Crystal	Functional	Remark	Result
P-4m2 InGaP2(001) [zincblende (100)] on F-43m GaP(100), fit 2	HSE06 hybrid DFT	not checked against measurements	valence-band offset (InGaP2 minus GaP) 0.10 eV; conduction-band offset (InGaP2 minus GaP) -0.32 eV
AgAlSe2(110) grown on AgInS2(110), fit 3	r2SCAN+rVV10	this method missed its lab check	valence-band offset (AgAlSe2 minus AgInS2) 0.08 eV; conduction-band offset (AgAlSe2 minus AgInS2) 1.06 eV
CuCl(100) grown on ZnSiAs2(100), fit 3	HSE06 hybrid DFT	this method missed its lab check	valence-band offset (CuCl minus ZnSiAs2) 0.28 eV; conduction-band offset (CuCl minus ZnSiAs2) 0.94 eV
KTaO3(110) grown on Sr2In2O5(100)	r2SCAN+rVV10 with HSE06 band edges	-	valence-band offset (KTaO3 minus Sr2In2O5) -1.67 eV; conduction-band offset (KTaO3 minus Sr2In2O5) -0.54 eV
Fd-3m Ca2Ta2O7(110) on C2/c LiTa3O8(110)	r2SCAN+rVV10 with HSE06 band edges	-	valence-band offset (Ca2Ta2O7 minus LiTa3O8) 1.51 eV; conduction-band offset (Ca2Ta2O7 minus LiTa3O8) 0.32 eV
KHgF3(110) grown on ZnSe(110)	r2SCAN+rVV10 with HSE06 band edges	-	valence-band offset (KHgF3 minus ZnSe) -1.10 eV; conduction-band offset (KHgF3 minus ZnSe) -1.28 eV
B6As(10-11) grown on Si(110)	r2SCAN+rVV10 with HSE06 band edges	-	valence-band offset (B6As minus Si) -1.31 eV; conduction-band offset (B6As minus Si) 0.96 eV
Pnnm RuAs2(101) on Cmcm SnSe(010)	r2SCAN+rVV10 with HSE06 band edges	-	valence-band offset (RuAs2 minus SnSe) -0.20 eV; conduction-band offset (RuAs2 minus SnSe) 0.30 eV
Pna21 LiB3O5(100) on R-3m RbHoS2(10-14)	r2SCAN+rVV10 with HSE06 band edges	4f levels left out	valence-band offset (LiB3O5 minus RbHoS2) -4.34 eV; conduction-band offset (LiB3O5 minus RbHoS2) 0.92 eV
cubic LaAlO3(100) grown on Cu3NbS4(100)	r2SCAN+rVV10 with HSE06 band edges	-	valence-band offset (LaAlO3 minus Cu3NbS4) -1.60 eV; conduction-band offset (LaAlO3 minus Cu3NbS4) 0.69 eV
I-42d ZnSnP2(110) on F-43m ZnS(110)	r2SCAN+rVV10	not checked against measurements	valence-band offset (ZnSnP2 minus ZnS) 1.04 eV; conduction-band offset (ZnSnP2 minus ZnS) -0.38 eV
Mg2Ge(110) grown on cubic La2O3(110)	r2SCAN+rVV10 with HSE06 band edges	-	valence-band offset (Mg2Ge minus La2O3) 3.46 eV; conduction-band offset (Mg2Ge minus La2O3) -1.03 eV